1. a-InGaZnO (In:Ga:Zn = 2:1:1), O atom (bonded to 1 In and 2 Ga; 3.27 Å from the defect) at interstitial H (charge -1; as a hydroxyl; nearest metals Ga at 2.4 Å, In at 2.5 Å, Ga at 2.7 Å, Zn at 2.7 Å and In at 2.7 Å): LAK on r2SCAN geometries (remark: such values missed their lab check; a learned potential made the glass; metals trap two of the electrons, and in HSE06 such forms are almost never as stable as charge +1; includes a lasting rearrangement of the glass) ¹⁷O quadrupole coupling C_Q (eQV_zz/h) 3.90 MHz
2. reaction Ru(Me-amd)2(CO)2* → Ru(Me-amd)2(CO)* + CO* on Ru(10-15) precovered with 5.9 CH3 per nm², 1.69 nm² cell, Me-amd: N,N'-dimethylacetamidinate: r2SCAN+rVV10//rev-vdW-DF2 (remark: the same calculation in rev-vdW-DF2 missed its lab check on clean surfaces' barriers; the saddle has no imaginary mode on a rigid slab; the layer rearranges into a higher form than its reference, and a lower one may exist; the search may have missed a lower arrangement of the layer) saddle-point energy with respect to the gaseous reactant -2.12 eV, transition-state energy relative to that on the clean surface, both referenced to the gas phase 3.78 eV
3. vacuum-separated Hf0.5Zr0.5O2 (001) slab containing 6 cation layers and constructed from the monoclinic structure (space group P21/c), Hf and Zr in alternate planes, 2×1 cell, bare, doped with 2 Y for Hf and 1 O vacancy per 53 Å² cell, dopants in the outermost cation layer at the face with the lower vacuum level before doping: r2SCAN+rVV10 (remark: not checked against measurements) layer-resolved mean bond-vector change on doping, cation layer 1 from the higher-E_vac face of the pristine film 0.02 Å, layer-resolved mean bond-vector change on doping, cation layer 2 from the higher-E_vac face of the pristine film 0.02 Å, layer-resolved mean bond-vector change on doping, cation layer 3 from the higher-E_vac face of the pristine film 0.03 Å, layer-resolved mean bond-vector change on doping, cation layer 4 from the higher-E_vac face of the pristine film 0.07 Å, layer-resolved mean bond-vector change on doping, cation layer 5 from the higher-E_vac face of the pristine film 0.17 Å, layer-resolved mean bond-vector change on doping, cation layer 6 from the higher-E_vac face of the pristine film 0.67 Å
4. monoclinic zirconium(IV) oxide in P21/c, Se_O, O site with Zr coordination number 3 and average bond distance 2.09 Å, supercell moment 0 μB for charge +4, 1 μB for charge +3, metastable atomic arrangement for charge +4: HSE (remark: it has rearranged away from the named sites; one charge is never the lowest (negative U); the host also self-traps holes; such energies were too low in their lab check) vertical emission energy for radiative capture of a hole by the defect in charge state +3 0.08 eV, vertical optical transition energy for hole ionization at q = +4 3.69 eV
5. Mg substituting for Al at the coincidence interface of RuAl(110) with O-terminated α-quartz SiO2(0001), one solute atom per 1.26 nm², matched at 10:6 surface cells, rotated by 0°, SiO2 strained by 1.1% and -1%: GGA-PBEsol (remark: the same calculation in r2SCAN missed its lab check; an idealized interface, with no sites tried inside the SiO2; the partner has distorted; the interface was relaxed in a higher electronic state; the conductor would break within itself first; the fracture surfaces are metastable; the bare oxygen-rich face may have a lower form) effect of solute on work of separation, per solute atom, Rice-Wang (positive = cohesion-enhancing, negative = embrittling), RuAl-side fracture surface carrying the solute 0.04 eV
6. PbZrO3 in Pbam, interstitial Li: DD-RSH-CAM (remark: the carriers may be the host's own; a lower state may be missing; a further charge may be stable; this method missed its lab check) stable dopant charge state q (the only one) 1 e
7. H interstitial near the GeO2–Ge(001) interface, 7.7 Å from interface 2 into the Ge, q = +1: bonded to 2 Ge, q = -1: bonded to 1 Ge: HSE (remark: one site in one model) integrated spin density in charge state +1 0.00 Bohr magnetons, shortest bond length of the H atom, to Ge, charge state +1 1.660 Å, partial charge of the hydrogen atom from intrinsic atomic orbitals, charge state +1 -0.10 e
8. Pt (platinum) in Fm-3m, (401) slab, miscut from (100), without reconstruction: r2SCAN+rVV10 on rescaled PBEsol geometries (remark: not checked against measurements) work function φ 5.59 eV; vs experimental value: Pt (Fm-3m): work function 5.65 eV (thermionic)
9. reaction Mo(PF3)* → Mo* + PF3* on Mo/Si-terminated tetragonal MoSi2(110): harmonic transition-state theory on RPBE//rev-vdW-DF2 (remark: the saddle has no imaginary mode on a rigid slab) log10 of the site-normalized backward rate constant in s⁻¹ at unit coverages, 300 °C 11.8
10. hydroxylated m-HfO2(-111) surface bearing 2.3 terminal and 2.3 bridging OH plus 2.3 H2O per nm², reaction O-H* + SiH3(NiPr2) → O-SiH3* + HNiPr2 (first ligand exchange), slab model with a 1.31 nm² lateral cell: RPBE//r2SCAN+rVV10 (remark: not checked against measurements) E_ads of the unreacted molecule (negative = bound) 0.50 eV, energy of the separated products relative to the separated reactants 0.49 eV, energy of the separated products relative to the separated reactants, at the best site found -0.59 eV
11. the reaction Mo(HBr)NBr2* → MoNBr2* + HBr* on Mo/N-terminated β-Mo2N(001): harmonic transition-state theory on r2SCAN+rVV10//rev-vdW-DF2 (remark: the same calculation in rev-vdW-DF2 missed its lab check on barriers; a bond is so stretched that an adsorbate may be little more than its pieces; the saddle has no imaginary mode on a rigid slab) log10 of the forward rate coefficient in s⁻¹ at 200 °C 12.2, log10 of the forward rate coefficient in s⁻¹ at 300 °C 12.2, log10 of the forward rate coefficient in s⁻¹ at 400 °C 12.2
12. luzonite-type Ga0.75Al0.25As, Sr_Al, alloy with an ordered atomic arrangement: r²SCAN (remark: this charge state isn't settled) net atomic charge of Sr from Bader analysis, defect charge state +1 1.39 e